dissociation of adsorbed N(CH3)3 into adsorbed CH3N(CH2)CH3 and H on Cu(111)
functional: rev-vdW-DF2
remark: this method missed its lab check
reaction barrier measured from the adsorbed reactant: 1.13 eV
TS energy vs. gas-phase reactant: 0.30 eV

the reaction Ta(C2H4)I4* → TaI4* + C2H4* on Al-terminated Al3Ta(110)
functional: RPBE//rev-vdW-DF2
reaction barrier measured from the adsorbed reactant: 0.25 eV

the reaction CH2CH* → CH2C* + H* on Si-terminated TiSi(210) (axes b < c < a)
functional: r2SCAN+rVV10//rev-vdW-DF2
remark: the same calculation in rev-vdW-DF2 missed its lab check
reaction barrier measured from the adsorbed reactant: 0.94 eV

dissociation of adsorbed AlClF into adsorbed AlCl and an adsorbed F atom on Al-terminated γ-TiAl(110)
functional: RPBE//rev-vdW-DF2
reaction barrier measured from the adsorbed reactant: 0.52 eV